Computed values

monoclinic CoAu₅ (space group C2/m, monoclinic); EAM (force field) (remark: without LO-TO splitting); top optical phonon: 176 cm-1
SrAuCuGe2 (space group I-4m2); MACE-MPA-0 (machine-learned potential) (remark: without LO-TO splitting); top optical phonon: 194 cm-1
tetragonal Sc₅Ag₄Sn (space group P4/mmm, tetragonal); MACE-MPA-0 (machine-learned potential) (remark: without LO-TO splitting); top optical phonon: 180 cm-1
tetragonal ZrFeSi (space group P4/nmm, tetragonal); HSE (remark: without LO-TO splitting); top optical phonon: 420 cm-1